Computed values

Ge3Si3N8 in C2 by DFT (PBEsol) → shortest distance from N to its first shell of neighbours 1.736 Å, longest distance from N to its first shell of neighbours 1.873 Å
WCr3O8 in Cmmm by DFT (PBE) → density of states within about 0.4 eV of the Fermi level 0.244 states/eV per atom, spin polarisation near the Fermi level 81.72 %, largest spin moment on one atom 2.698 μB